Computed values

- two-layer pseudowollastonite (CaSiO3) [C2/c], +1% biaxial strain in the (001) plane: BEEF-vdW theoretical bandgap 5.07 eV
- Co8Sn [I4/mmm]: PET-OMat-S (machine-learned potential) polycrystalline shear modulus in the Voigt-Reuss-Hill approximation 77.17 GPa, modulus of elasticity (Hill average) 199.8 GPa, C11 264.6 GPa, C12 100.8 GPa, C13 122.3 GPa, C33 238.2 GPa
- FeCuN [P4/nmm], under 4 GPa: SevenNet-l3i5 (machine-learned potential) (remark: without LO-TO splitting) highest phonon wavenumber at q = 0 (without LO–TO splitting) 658 cm^-1
- LaPtBi2 [P4/nmm]: rev-vdW-DF2 V/N 27.2 Å³/atom
- VPd [P4/nmm], in the TaPd lattice: r2SCAN meta-GGA DOS near EF (about ±0.2 eV) 1.138 states/eV per atom, isotropically averaged Drude plasma energy 4.329 eV, Drude ħω_p (ab-plane component) 4.841 eV, Drude plasma frequency for light polarized along c 3.056 eV, direction-averaged ρλ 10.03 10⁻¹⁶ Ω m², product of resistivity and electron mean free path in the ab plane 7.959 10⁻¹⁶ Ω m²
- Mo8Pd [I4/mmm]: MACE-MPA-0 (machine-learned potential) lowest optical-branch frequency at the BZ center (negative for an imaginary mode) 60.46 cm^-1
- Ag2PtF6 [R-3], +2.25% shear deformation between [1-100] and [0001]: r2SCAN meta-GGA lowest optical-branch frequency at the BZ center (negative for an imaginary mode) 46.04 cm^-1, average high-frequency dielectric constant 3.050, polarization-averaged long-wavelength refractive index 1.746
- MgCdZnTeSe2 [Pm]: r2SCAN meta-GGA electron band mass 0.14 m₀